Calculated properties

| Crystal | Symmetry | Theory | E$_{form}$ [eV atom⁻¹] |
|---|---|---|---|
| monoclinic BaHf$_{2}$O$_{7}$Zr | No. 5 | SevenNet-0 (machine-learned potential) | -3.3 |
| rhombohedral Ga$_{3}$Rh$_{4}$Zr | No. 166 | PET-MAD-S 1.6 (machine-learned potential) | -0.8 |